| Crystal | Space group | Case | Functional | Remark | Spring constant for stretching between sodium and each of the 2 closest silicon atoms adjacent to it or to its initial position [eV/Å²] | Na–Si stretching force constant for the 3rd to 4th nearest Si among the neighbors of Na and of its initial site [eV/Å²] |
|---|---|---|---|---|---|---|
| 3C-SiC | F-43m | Na on C's site, charge +2, 1 unpaired electron, Na relaxed off the site | PBEsol | its small supercell probably lowers the symmetry; from a small supercell, whose images affect the defect strongly; rough, as an atom is too loosely held to be harmonic | 8.1 | 4.0 |